[rev-vdW-DF2] a bilayer of MoSSe (S-Mo-Se from the bottom) on MoSSe (Se-Mo-S from the bottom) sliding from AbA BcB to AbA CaC stacking, at +4% biaxial strain, sites lettered from the bottom, anions in capitals (remark: not checked against measurements; sensitive to the choice of valence shells): binding energy between the layers = 22.31 meV/Å^2, energy barrier for interlayer sliding = 19.93 meV per unit cell, sliding energy barrier per unit area = 2.042 meV/Å^2, theoretical shear strength for interlayer slip = 533 MPa
[HSE06 ΔSCF on r2SCAN+rVV10 geometries] OSiMe3- and OH-terminated amorphous SiO2 (2.1 and 2.1 per nm², respectively), C atom (in C7H6O; bonded to 3 C) of reacted benzaldehyde (turned into C8H9O (with CH3 from the slab, on Si)), adsorption density 0.69 nm⁻² (remark: its lab check passed, but had no case like this; one small patch, and a learned potential made the glass; the surface is metastable, as it has a lower form; other products may be lower): C 1s BE (vs. E_vac of the adsorbate-free surface, one-point calibration to experiment) = 289.44 eV
[r2SCAN+rVV10] amorphous As2Se3, one triplet O2 molecule, at one cell's lowest site, centred 3.28 Å from the nearest atom of the undisturbed glass, closest contact O to Se 3.31 Å, at rest (remark: a learned potential made the glass; the search can miss sites where the gas takes an electron or reacts): highest harmonic frequency of the guest (host atoms fixed) = 1600 cm⁻¹, rigid-host harmonic frequency ω of guest mode 2 (in descending order of frequency) = 100 cm⁻¹, harmonic vibrational frequency of the guest's 3rd highest mode with the glass atoms frozen = 90 cm⁻¹, 4th highest harmonic frequency of the guest (host atoms fixed) = 60 cm⁻¹, 5th highest harmonic frequency of the guest (host atoms fixed) = 50 cm⁻¹, 6th highest harmonic frequency of the guest (host atoms fixed) = 30 cm⁻¹
[DFT (r2SCAN)] In-Zn-O in the amorphous phase (In:Zn at. ratio 1:2), O atom (bonded to 2 In and 1 Zn at 1.88 to 2.13 Å), quenched, defect-free, sample ID 4 (remark: such values missed their lab check; a learned potential made the glass): ¹⁷O C_Q = 2.66 MHz, asymmetry parameter η of the electric field gradient tensor = 0.43
[PBE0-D3(BJ)/SMD//B3LYP-D4 with no outer waters and a literature proton hydration energy] acid dissociation [Co(C4H4O6)(H2O)4]⁺(aq) ⇌ [Co(C4H3O6)(H2O)3](aq) + H2O + H⁺(aq), ligand, in any protonation state: L-tartrate (remark: the same calculation in ωB97M-V/SMD missed its lab check; the method's mean absolute error on like measurements is 4.1 log units): −log₁₀ Ka (T = 25 °C) = -1.6
[r2SCAN+rVV10//rev-vdW-DF2] Ru(tmm)(CO)3 adsorbed on Ru(0001) precovered with 7.5 CO per nm², 1.59 nm² cell, tmm: trimethylenemethane (remark: the same calculation in rev-vdW-DF2 missed its lab check on clean surfaces; an adsorbed state may be short-lived): change in E_ads with respect to the pristine surface (positive = less strongly bound) = 0.79 eV
[DD-r2SCAN] tetragonal strontium titanate, Mo dopant on a Ti site (MoTi), spin magnetic moments of 1 and 2 μB in charge states +1 and 0, respectively (remark: depends on the cell's size; may include a distortion of the host itself; such values missed their lab check): vertical electron photoionization energy of the defect in charge state 0 = 1.77 eV, classical (Franck-Condon) emission energy for radiative hole capture at charge 0 = 1.98 eV
[DFT (r2SCAN)] TiSi2 in Cmcm, Cl trapped at a vacancy of Ti, Cl next to 8 Si, including the vacancy's formation, Cl taken from HCl with release of H2, removed Ti referred to the pure element (remark: not checked against measurements): E_sol (no ZPE) = 6.97 eV, zero-point-corrected energy of solution ΔE_sol = 6.95 eV
[rev-vdW-DF2] H2O* dissociation to OH* + H* on CH2CHCH2/Rh(111) with 3.0 CH2CHCH2 species/nm², simulation cell of 1.01 nm² in the surface plane: O-H bond length in the transition state (breaking bond) = 1.56 Å, ν_imag of the transition state (magnitude, slab frozen) = 449 cm⁻¹, net atomic Bader charges summed over the adsorbate in the transition state = -0.33 e, ΔZPE‡ (forward) = -0.15 eV
[ωB97M-V//ωB97X-D3(BJ)] gaseous P(NEt2)(OH), name: (diethylamido)(hydroxo)phosphorus (remark: not checked against measurements): AEA = 0.57 eV
[HISS] V_W near the a-Al2O3/1L-WSe2 interface, interface 2, 3.2 Å into the single-layer WSe2, bonded to 6 Se (remark: one site in one model; shallow levels aren't counted; includes a wider rearrangement of the stack; the carrier is trapped on other atoms nearby; a broken-symmetry spin state): lowest-energy charge state when the Fermi level lies at the monolayer WSe2 valence-band edge = 0.00 e, equilibrium charge state (EF at the 1L-WSe2 CBM) = -3 e
[ωB97M-V/SMD//B3LYP-D4] F⁻ attack on the Si-Si bond of SiH3-SiH3 in aqueous solution (silicon cluster model), no added explicit waters, c(etchant) = 1 mol dm⁻³, via an associative pathway (remark: this method missed its lab check; no saddle was found, so a constrained structure stands in for it; in ωB97M-V/SMD it lies below a neighboring minimum, so is no barrier from that side; with so few waters the separated reactants lie too high, so the etchant seems too reactive): ΔG(TS2, Si–Si cleavage) vs. separated reactants at 25 °C = 5.5 kJ/mol